Calculated properties

Task: estimate the r²SCAN result for Y3MgN (space group Pm-3m).
Answer: D(E) averaged from about 0.2 eV below to about 0.2 eV above EF 1.014 states/eV per atom, Hill shear modulus 51.23 GPa, Hill Young's modulus EH 125.2 GPa, C11 130.3 GPa, C12 47.64 GPa and C44 59.13 GPa

Q: What does LDA give for MgCN2 (space group Pnma) (remark: doubtful: it includes the strain energy of another functional's geometry)?
A: The enthalpy of formation is -0.78 eV/atom.
Measurements on MgCN2 (R-3m) find a formation enthalpy of -61 kcal/mol (298 K).

Task: estimate the r²SCAN result for GaInSc2N4 (space group Cmmm).
Answer: calculated band gap 0.95 eV

Q: What does GGA-PBEsol give for BiCa4Se2I (space group I4/mmm)?
A: The bulk elastic modulus is 40 GPa.